gaseous Et2O, name: diethyl ether
functional: ωB97M-V//ωB97X-D3(BJ)
cation energy change on optimisation from the neutral molecule's geometry: -0.21 eV

gas-phase reaction Si(tBu)F3 → SiHF3 + Me2C=CH2
functional: transition-state theory on PBE0-D3(BJ)
remark: not checked against measurements
log10(k∞/s⁻¹) at 200 °C: -23.6
log10(k∞/s⁻¹) at 300 °C: -17.1
log10(k∞/s⁻¹) at 400 °C: -12.6

diamond cubic Si (Fd-3m), Ge on Si's site next to interstitial Si, charge +1, spin 1/2, about Cs symmetry, nucleus: Si with 4 Si at 2.35 to 2.37 Å, 4.48 Å from the atom with the most spin, mean of 2 alike
functional: PBEsol on HSE06 geometries
remark: this charge is never the stable one; the isotropic part lacks core polarization
A_iso(²⁹Si): -59.4 MHz
silicon-29 dipolar hyperfine coupling constant (A∥ − A_iso)/2: -1.65 MHz

dissociation of adsorbed Mo(NH2)Cl4 into adsorbed Mo(NH)Cl4 and H on Mo/N-terminated β-Mo2N(001)
functional: harmonic transition-state theory on rev-vdW-DF2
remark: this method missed its lab check on barriers
log10 of the rate constant of the forward reaction in s⁻¹ at 200 °C: 1.4
log10 of the rate constant of the forward reaction in s⁻¹ at 300 °C: 3.5
log10 of the rate constant of the forward reaction in s⁻¹ at 400 °C: 5.0
log10 of the reverse rate constant in s⁻¹ at 300 °C, per site at unit coverages: 1.8

amorphous Al2O3 with 7.2 OH per nm², reaction Ru(tmm)(CO)3 → Ru(tmm)(CO)2* + CO (Ru(tmm)(CO)3 = tricarbonyl(trimethylenemethane)ruthenium) at a full inhibitor layer of aniline (bound by aniline + OH* → C6H6N* + H2O; 4.5 per nm²), less one molecule per cell,, 1.11 nm² cell, gas at 10 Pa
functional: transition-state theory on r2SCAN+rVV10
remark: not checked against measurements; from a constrained structure, not a true saddle; one patch of a glass that a learned potential made; the slab has a lower form; with estimated vibrations
log10 of the first-order pre-exponential factor for reaction of the adsorbed species in s⁻¹ at 250 °C: 13.4
log10 of the rate constant from the adsorbed state in s⁻¹ at 250 °C: -22.2

Al(CH3)2(a) + MoO2F2(a) → Al(CH3)2F(a) + MoO2F(a) on a Mo(110) surface
functional: RPBE//rev-vdW-DF2
remark: only an estimate, as no saddle converged
activation energy Ea (reference: reactants adsorbed separately): 0.62 eV

amorphous Ga-Zn oxide (Ga:Zn = 1:1), O atom (bonded to 2 Ga and 1 Zn; to 2 Ga and 2 Zn without the defect; 3.59 Å from the defect) at interstitial H (charge -1; as a hydroxyl; nearest metals Ga at 2.4 Å, Zn at 2.4 Å, Ga at 2.7 Å, Ga at 2.8 Å and Ga at 2.8 Å)
functional: LAK on r2SCAN geometries
remark: such values missed their lab check; a learned potential made the glass; metals trap two of the electrons, and in HSE06 such forms are almost never as stable as charge +1; includes a lasting rearrangement of the glass
¹⁷O quadrupolar coupling constant C_Q: 2.94 MHz

tin-doped R3m InGaZnO4 with a dopant concentration of 3.1×10²¹ cm⁻³ (25% of the indium sites), layered Ga/Zn ordering, periodically repeated neutral impurities, r2SCAN lattice of the pure host crystal, spin-orbit coupling not included
functional: LAK on r2SCAN geometries
remark: not checked against measurements
Fermi level referenced to the CBM in the charged, jellium-compensated undoped cell with as many conduction electrons: 1.961 eV

CH3CH(CH3)N* → CH3C(CH3)N* + H* on the Si-terminated CoSi2(111) surface
functional: rev-vdW-DF2
remark: this method missed its lab check
reaction barrier measured from the adsorbed reactant: 0.48 eV

4H-SiC(0001), with one OH on each top Si atom, etch step (*C)3Si(OH) + HF(g) + H2O(g) → (*C)3SiF + H2O(g) + H2O(g) (HF replacing OH, with H2O as the proton's relay), 0.98 nm² cell
functional: HSE06-D3(BJ)//r2SCAN+rVV10
remark: r2SCAN+rVV10 missed its lab check on barriers; on the hexagonally stacked one of this polytype's two terraces
energy barrier from the adsorbed reactants to the transition state: 1.66 eV
saddle-point energy relative to the separated-reactant asymptote: 0.71 eV
ΔE‡_rev (adsorbed products → TS): 1.83 eV

NiCl* → Ni* + Cl* on Ni(111)
functional: harmonic transition-state theory on RPBE//rev-vdW-DF2
log10 of the rate constant of the forward reaction in s⁻¹ at 200 °C: 8.5
log10 of the rate constant of the forward reaction in s⁻¹ at 300 °C: 9.2
log10 of the rate constant of the forward reaction in s⁻¹ at 400 °C: 9.6
log10 of the reverse rate constant in s⁻¹ at 300 °C, per site at unit coverages: 10.6

interstitial hydrogen near the interface between amorphous SiO2 and the underlying amorphous InGaZnO4, 1.5 Å from interface 1 in a-SiO2, bonded to 1 O for q = +1 and to 1 In + 1 Zn for q = -1
functional: TASK
remark: one site in one model; shallow levels aren't counted
q for E_VBM ≤ EF ≤ E_CBM in a-InGaZnO4: 1 e

the third intermediate in the aqueous cleavage of the Si-O bond of SiF3-OSi(OH)3 (a cluster model of SiO2) by HF with HCl, 3 further explicit waters, etchant at 1 mol/L, its parts already together, associative path; at this point: adduct
functional: ωB97M-V/SMD//B3LYP-D4
Si-O WBO (bond to leaving group): 0.32
intrinsic atomic orbital partial charge on the central silicon atom: 2.01 e
IAO charge on the leaving O: -0.83 e

reaction SiH4* + I* → SiH3* + HI* on Si-terminated Mo3Si(110)
functional: r2SCAN+rVV10//rev-vdW-DF2
remark: the same calculation in rev-vdW-DF2 missed its lab check
activation energy Ea (reference: reactants adsorbed separately): 1.71 eV

the aqueous equilibrium [Fe(H2O)6]²⁺ + C6H5O7³⁻ ⇌ [Fe(C6H5O7)(H2O)3]⁻ + 3 H2O, ligand, in any protonation state: citrate
functional: ωB97M-V/C-PCM//B3LYP-D4 with no outer waters
remark: the same calculation in ωB97M-V/SMD missed its lab check
common logarithm of the equilibrium binding constant at 25 °C: 28.1

amorphous In-Ga-Zn oxide (In:Ga:Zn = 5:1:6), Zn atom (bonded to 4 O at 1.90 to 2.11 Å), defect-free, quenched sample 4
functional: r2SCAN with semicore states
remark: such values missed their lab check; a learned potential made the glass
electric quadrupole interaction constant C_Q(⁶⁷Zn): 29.5 MHz

zincblende GaP, point defect Al_i
functional: r2SCAN with HSE06 band edges
remark: a lower state may be missing; the guest may have taken a host atom's site
(+/-) charge transition level above the VBM: 2.14 eV
(+/-) charge transition level below the CBM: 0.12 eV

β-Ga2O3 (C2/m, no. 12), point defect Ag_Ga, 6-fold O-coordinated Ga site, mean distance 2.00 Å, total magnetic moment 2 μB for q = 0 and 1 μB for q = -1
functional: HSE
remark: the host also self-traps holes; such energies were too low in their lab check
vertical emission energy for radiative hole capture at charge state -1: 1.32 eV
vertical absorption energy for exciting a valence band electron to the defect at charge 0: 3.32 eV

InMe3 adsorbed on amorphous HfO2 with 6.7 F per nm², coverage 0.84 per nm², intact
functional: RPBE-D3//r2SCAN+rVV10
remark: not checked against measurements; one small patch, and a learned potential made the glass; the surface is metastable, as it has a lower form
adsorption energy, negative when adsorption is favourable: -0.92 eV

the CsCl-type RuAl(110) / 4 atomic planes of rock-salt TiN(001) / CsCl-type RuAl(110) junction, listed from the bottom up, matched at 7:10:7 surface cells, strained by up to 0.9%, each crystal's close-packed rows turned from the last one's by 9° then 9°
functional: RPBE
remark: the same calculation in r2SCAN missed its lab check; an idealized interface; a lower structure may exist
work of adhesion, TiN and upper RuAl: 1.53 J m⁻²

Sc-doped zinc-blende GaN (50% of cations replaced), zero external stress, random alloy modelled by one Ga24Sc24N48 SQS
functional: GGA-PBEsol
lattice parameter a: 4.672 angstrom

F on O's site in amorphous In-Ga-Zn oxide (In:Ga:Zn = 1:3:6), at an O site originally bonded to Ga at 1.93 Å, Zn at 1.96 Å, Zn at 1.99 Å, Zn at 2.05 Å, Fermi level at the conduction band minimum, against ½F2 and ½O2
functional: DD-PBE0
remark: a learned potential made the glass; not checked against measurements; one site in one model
formation energy in charge state +1: -0.05 eV
formation energy in charge state -1: 0.86 eV

reaction CH3CHFCH3(g) → CH3CFCH3(g) + H(g), parent molecule: 2-fluoropropane
functional: B2GP-PLYP-D3(BJ)//ωB97X-D3(BJ)
remark: not checked against measurements
bond strength (BDE, 0 K): 4.04 eV

Cu2ScSi2 (I4/mmm, no. 139)
functional: GGA-PBEsol
remark: not checked against measurements
spin-summed Fermi surface area: 17.2 Å⁻²
average Fermi velocity: 7.30 ×10⁵ m/s
DOS at EF: 0.221 states/(eV atom)

the reaction N(CH3)3* → CH3N(CH2)CH3* + H* on Al-terminated Al3Ta(110)
functional: r2SCAN+rVV10//rev-vdW-DF2
remark: the same calculation in rev-vdW-DF2 missed its lab check
reaction barrier measured from the adsorbed reactant: 1.55 eV
transition-state energy relative to the gas-phase reactant: 0.38 eV

dissociative electron attachment to gas-phase SbOF yielding SbF⁻ + O
functional: B2GP-PLYP-D3(BJ)//ωB97X-D3(BJ)
remark: not checked against measurements
thermodynamic threshold energy at 0 K: 3.53 eV

amorphous ternary oxide containing indium and gallium in a mole ratio of 2 to 1, O atom (bonded to 1 In and 2 Ga; 2.49 Å from the defect) at an O vacancy holding two H (charge 0; as two H on metals; the missing O was bonded to 3 In and 1 Ga; nearest metals Ga at 1.9 Å, In at 2.2 Å, In at 2.3 Å, In at 2.5 Å and In at 3.4 Å)
functional: LAK on r2SCAN geometries
remark: such values missed their lab check; a learned potential made the glass; the sign means little, as η is near 1
¹⁷O quadrupolar coupling constant C_Q: 3.63 MHz

In-doped wurtzite AlN with In on 16.7% of cation sites, filling adjacent (0001) planes one after another, Al40In8N48 cell at its equilibrium lattice parameters
functional: r²SCAN
static dielectric tensor component ε11 = ε22 at constant strain (3 ∥ c): 8.53
κ33 (static, fixed strain): 9.61

gas-phase reaction vtms → CH3CHCH2 + Si(CH3)2, vtms: vinyltrimethylsilane, SiC5H12
functional: ωB97M-V//PBE0-D3(BJ)
remark: not checked against measurements
reaction enthalpy at 298 K: 257.0 kJ/mol

the second transition state in the aqueous cleavage of the Si-O bond of SiH(OH)2-OSiH3 (a cluster model of hydrogen silsesquioxane) by HF with H3O⁺, 3 further explicit waters, etchant at 1 mol/L, its parts already together, associative path; at this point: H transfer
functional: B3LYP-D4/C-PCM
length of the Si–O bond to the leaving group: 1.841 angstrom
imaginary-mode frequency νi (magnitude): 272 cm⁻¹

IrCl3 adsorbed on Si-terminated IrSi(011) (axes b < a < c)
functional: detailed balance with unit sticking on rev-vdW-DF2
remark: this method missed its lab check on binding energies; a bond is so stretched that an adsorbate may be little more than its pieces; some starts fell apart, so it may be short-lived
lg(k_des/s⁻¹) at T = 200 °C: -31.7
lg(k_des/s⁻¹) at T = 300 °C: -23.1
lg(k_des/s⁻¹) at T = 400 °C: -17.0

Si0.5Ge0.5(100), with OH on each dimer's Si and H on its Ge, on alternate sides of the row, aniline adsorbed, 1.22 nm² cell
functional: transition-state theory on r2SCAN+rVV10
remark: not checked against measurements; one random arrangement of the alloy
kB T² d ln k_des/dT for molecular desorption at 250 °C: 0.65 eV
log10(A_des / s⁻¹) for molecular desorption at 250 °C: 17.5
base-10 logarithm of the rate constant for desorption of the intact molecule in s⁻¹ at 150 °C: 9.8
base-10 logarithm of the rate constant for desorption of the intact molecule in s⁻¹ at 250 °C: 11.3
base-10 logarithm of the rate constant for desorption of the intact molecule in s⁻¹ at 350 °C: 12.3
base-10 logarithm of the rate constant for desorption of the intact molecule in s⁻¹ at 450 °C: 13.0